formula  space group  system  functional  result
hcp Co  P63/mmc  (0001) surface, 11.9 Å film  PBEsol  average distance from each atom to its closest neighbor 2.398 Å; film thickness measured between the outermost atomic centers 9.837 Å; shortest interatomic distance d_min 2.390 Å
TiSi (titanium silicide)  -  (010) slab, approximately 8 Å thick, with Nb on the outermost Ti sites  PBEsol  average distance from each atom to its closest neighbor 2.618 Å; thickness t measured between outermost atomic centres 6.383 Å; minimum distance d_min from a substitution site to any atom in the rest of the slab 2.619 Å
orthorhombic Ni₄GeSi  Pmn2₁  (100) slab, d_slab = 5.6 Å  PBEsol  average distance from each atom to its closest neighbor 2.313 Å; film thickness measured between the outermost atomic centers 4.112 Å; shortest interatomic distance d_min 2.244 Å
tetragonal Sr₂HfZrO₆ (strontium hafnium zirconium oxide)  I4/m  (100) slab, d_slab = 5.8 Å  PBE  average distance from each atom to its closest neighbor 2.099 Å; film thickness measured between the outermost atomic centers 4.773 Å; shortest interatomic distance d_min 1.924 Å
SiC  P63/mmc  (10-10) surface, 7.4 Å film  PBEsol  average distance from each atom to its closest neighbor 1.986 Å; film thickness measured between the outermost atomic centers 6.386 Å; shortest interatomic distance d_min 1.960 Å
CrB-type ScSi  Cmcm  (100) surface, 7.9 Å film  PBEsol  average distance from each atom to its closest neighbor 2.557 Å; film thickness measured between the outermost atomic centers 6.021 Å; shortest interatomic distance d_min 2.352 Å
monoclinic HfWO₄ (hafnium tungsten oxide)  P2₁/c  (001) slab, d_slab = 10.2 Å  LDA  average distance from each atom to its closest neighbor 1.925 Å; film thickness measured between the outermost atomic centers 9.190 Å; shortest interatomic distance d_min 1.783 Å
monoclinic LiAg₃Cl₄ (lithium silver chloride)  C2/m  (100) slab, d_slab = 19.1 Å  PBE  average distance from each atom to its closest neighbor 2.620 Å; film thickness measured between the outermost atomic centers 16.50 Å; shortest interatomic distance d_min 2.425 Å
TaNbC2  P-6m2  (11-20) surface, 4.5 Å film  PBEsol  average distance from each atom to its closest neighbor 2.096 Å; film thickness measured between the outermost atomic centers 2.803 Å; shortest interatomic distance d_min 2.044 Å
Ag2PdSn  P21/m  (010) surface, 9.4 Å film  PBEsol  average distance from each atom to its closest neighbor 2.759 Å; film thickness measured between the outermost atomic centers 7.332 Å; shortest interatomic distance d_min 2.652 Å
B2 AgY  -  (110) slab, d_slab = 10.1 Å  r2SCAN  average distance from each atom to its closest neighbor 3.011 Å; film thickness measured between the outermost atomic centers 7.699 Å; shortest interatomic distance d_min 2.990 Å
trigonal CaCd₂Sb₂ (calcium cadmium antimonide)  P3̄m1  (101̄1) slab, d_slab = 14.2 Å  PBEsol  average distance from each atom to its closest neighbor 2.881 Å; film thickness measured between the outermost atomic centers 14.23 Å; shortest interatomic distance d_min 2.770 Å
rutile TiO₂  P4₂/mnm  (100) slab, d_slab = 9.2 Å  PBEsol  average distance from each atom to its closest neighbor 1.847 Å; film thickness measured between the outermost atomic centers 8.805 Å; shortest interatomic distance d_min 1.828 Å
Ga6P3Sb2As  C2  (100) surface, 12.3 Å film  r2SCAN  average distance from each atom to its closest neighbor 2.411 Å; film thickness measured between the outermost atomic centers 10.94 Å; shortest interatomic distance d_min 2.326 Å
alpha-LiSiNO  -  (100) slab, d_slab = 10.4 Å  PBEsol  average distance from each atom to its closest neighbor 1.697 Å; film thickness measured between the outermost atomic centers 8.840 Å; shortest interatomic distance d_min 1.581 Å
monoclinic TaMoGe₂Si₂  C2/m  (100) slab, d_slab = 8.1 Å  PBEsol  average distance from each atom to its closest neighbor 2.584 Å; film thickness measured between the outermost atomic centers 6.729 Å; shortest interatomic distance d_min 2.516 Å